Simulation summary

- zirconium titanium nitride ZrTi4N6 (space group C2/m, no. 12): r2SCAN, harmonic lowest optical phonon frequency ω_opt(Γ) in r2SCAN (< 0 if imaginary) 108 cm-1, r2SCAN maximum zone-center phonon frequency without the nonanalytic correction 691 cm-1, min. cell-doubling phonon freq. (r2SCAN, imaginary as negative) 84 cm-1, most negative vibrational frequency with the r2SCAN meta-GGA (0 if all frequencies are real) 0 cm-1, highest phonon frequency calculated with r2SCAN 691 cm-1, avg. phonon freq. (DFT, r2SCAN) 385 cm-1